TaNbRu2 (P4/mmm), +0.75% biaxial strain in the (001) plane by PBEsol+SOC -> near-Fermi-level density of states (DOS, window half-width ≈ 0.2 eV) 0.886 states/eV per atom
MoAl2 (Fm-3m) by AM05 -> near-Fermi-level density of states (DOS, window half-width ≈ 0.2 eV) 1.273 states/eV per atom, average Fermi velocity 3.342 10⁵ m/s, largest on-site spin moment 0.000 μ_B
LaYTi2O6 (#123), at 3 gigapascals by DFT-LDA -> near-Fermi-level density of states (DOS, window half-width ≈ 0.2 eV) 0.357 states/eV per atom
TiMoSi4 (#22), under uniaxial strain of +4.5% in the [001] direction by WC -> near-Fermi-level density of states (DOS, window half-width ≈ 0.2 eV) 0.390 states/eV per atom
PdAu2Bi (#156), at 8 gigapascals by DFT (PBEsol) -> near-Fermi-level density of states (DOS, window half-width ≈ 0.2 eV) 0.328 states/eV per atom
WHfO4 (#65) by DFT (PBE) -> near-Fermi-level density of states (DOS, window half-width ≈ 0.2 eV) 0.758 states/eV per atom
Rh2Cu (#140) by DFT (PBE) -> near-Fermi-level density of states (DOS, window half-width ≈ 0.2 eV) 1.382 states/eV per atom, DOS spin polarization near E_F -12.90 %, largest on-site spin moment 0.831 μ_B
CaZn4Cu (Cmmm), -0.75% biaxial strain in the (001) plane by DFT (PBEsol) -> near-Fermi-level density of states (DOS, window half-width ≈ 0.2 eV) 0.411 states/eV per atom, mean in-plane normal stress in the tension-positive convention -1.168 GPa
NbMoS4, 2D form, uniaxial strain of +1% in the sheet plane, transverse to the shortest primitive vector by GFN1-xTB (tight binding) -> near-Fermi-level density of states (DOS, window half-width ≈ 0.2 eV) 0.860 states/eV per atom, total energy per atom referenced to zero strain 0.740 meV per atom, uniaxial stress (tension positive) 0.647 N/m
RuNi (#123), at the lattice parameters of RuIr by DFT (PBEsol) -> near-Fermi-level density of states (DOS, window half-width ≈ 0.2 eV) 1.629 states/eV per atom, average Fermi velocity 3.240 10⁵ m/s, largest on-site spin moment 0.000 μ_B
half-Heusler LuPtBi by WC -> near-Fermi-level density of states (DOS, window half-width ≈ 0.2 eV) 0.070 states/eV per atom
HfTaCSi (R3m) by SCAN -> near-Fermi-level density of states (DOS, window half-width ≈ 0.2 eV) 0.603 states/eV per atom, average Fermi velocity 4.240 10⁵ m/s
C49 TiSi2 (Cmcm), +2% uniaxial strain along [010] by DFT-LDA -> near-Fermi-level density of states (DOS, window half-width ≈ 0.2 eV) 0.269 states/eV per atom
MoVS4 (P-6m2) by DFT-LDA -> near-Fermi-level density of states (DOS, window half-width ≈ 0.2 eV) 0.510 states/eV per atom, largest on-site spin moment 0.001 μ_B
TaNbAsP (#25), under biaxial strain of -1.5% in the (001) plane by revTPSS (remark: doubtful) -> near-Fermi-level density of states (DOS, window half-width ≈ 0.2 eV) 0.127 states/eV per atom
VFeN2 (P-4m2), -2% uniaxial strain along [100] by r2SCAN meta-GGA -> near-Fermi-level density of states (DOS, window half-width ≈ 0.2 eV) 0.723 states/eV per atom, average Fermi velocity 2.386 10⁵ m/s, DOS spin polarization near E_F -32.41 %, largest on-site spin moment 2.421 μ_B
HfTi2CN2 (#156), at the lattice parameters of HfZr2CN2 by DFT (PBEsol) -> near-Fermi-level density of states (DOS, window half-width ≈ 0.2 eV) 0.429 states/eV per atom, direction-averaged Drude plasma frequency 4.688 eV, basal-plane Drude plasma energy ħω_p 4.998 eV, Drude ħω_p (c-axis component) 3.998 eV, ⟨ρλ⟩ (orientational average) 11.39 10⁻¹⁶ Ω m², basal-plane ρλ 10.01 10⁻¹⁶ Ω m²
VTaSi2 (#47) by DFT (PBE) -> near-Fermi-level density of states (DOS, window half-width ≈ 0.2 eV) 0.598 states/eV per atom, average Fermi velocity 5.354 10⁵ m/s, Voigt–Reuss–Hill shear modulus 83.29 GPa, VRH Young's modulus 215.8 GPa, Poisson's ratio ν_H in the Hill approximation 0.296, isotropic aggregate V_P 5.885 km s⁻¹
CuZr (Pm-3m) by r2SCAN meta-GGA (remark: doubtful: the average over energy may be far from the value at the Fermi level itself, and can even change the other way) -> near-Fermi-level density of states (DOS, window half-width ≈ 0.2 eV) 1.363 states/eV per atom
GeSiN2 (P-6m2) by r2SCAN+rVV10 -> near-Fermi-level density of states (DOS, window half-width ≈ 0.2 eV) 0.447 states/eV per atom, average Fermi velocity 5.141 10⁵ m/s
ZrSnSe4, sheet, on the lattice of ZrSnS4 by DFT (PBEsol) -> near-Fermi-level density of states (DOS, window half-width ≈ 0.2 eV) 0.204 states/eV per atom
AlCu (P4/mmm) by PBE+rVV10L -> near-Fermi-level density of states (DOS, window half-width ≈ 0.2 eV) 0.338 states/eV per atom, average Fermi velocity 9.553 10⁵ m/s
B2 AuMg (#221) by DFT (PBE) -> near-Fermi-level density of states (DOS, window half-width ≈ 0.2 eV) 0.289 states/eV per atom, average Fermi velocity 13.37 10⁵ m/s, Voigt–Reuss–Hill shear modulus 29.89 GPa, VRH Young's modulus 80.01 GPa, single-crystal elastic constant C11 101.0 GPa, single-crystal elastic constant C12 73.40 GPa
Re3Se5Te, 2D form by r2SCAN meta-GGA -> near-Fermi-level density of states (DOS, window half-width ≈ 0.2 eV) 0.358 states/eV per atom
LaNbS4 (#8), at 1.5 gigapascals by DFT (PBE) -> near-Fermi-level density of states (DOS, window half-width ≈ 0.2 eV) 0.533 states/eV per atom
Ni3Cu3Sn2 (#160), at 20 gigapascals by DFT (PBEsol) -> near-Fermi-level density of states (DOS, window half-width ≈ 0.2 eV) 0.402 states/eV per atom
Sn3Ge (#15), under biaxial strain of -3.6% in the (001) plane by DFT (PBEsol) -> near-Fermi-level density of states (DOS, window half-width ≈ 0.2 eV) 0.503 states/eV per atom, mean in-plane normal stress in the tension-positive convention -3.463 GPa
GePb2C2 (#160) by rVV10 -> near-Fermi-level density of states (DOS, window half-width ≈ 0.2 eV) 0.378 states/eV per atom
titanium monohydride (#131), at 10 gigapascals by DFT-LDA -> near-Fermi-level density of states (DOS, window half-width ≈ 0.2 eV) 0.560 states/eV per atom, average Fermi velocity 2.464 10⁵ m/s
Ga2NP (#156), -1.5% biaxial (0001) strain at constant perpendicular cell length by r2SCAN meta-GGA -> near-Fermi-level density of states (DOS, window half-width ≈ 0.2 eV) 0.069 states/eV per atom
SiGe (#194) by GFN1-xTB (tight binding) -> near-Fermi-level density of states (DOS, window half-width ≈ 0.2 eV) 0.460 states/eV per atom, average Fermi velocity 6.459 10⁵ m/s, E − E_WZ 355.2 meV per atom
CrMn2Sn (#225) by DFT-LDA (remark: doubtful) -> near-Fermi-level density of states (DOS, window half-width ≈ 0.2 eV) 1.252 states/eV per atom, average Fermi velocity 1.580 10⁵ m/s, largest on-site spin moment 1.765 μ_B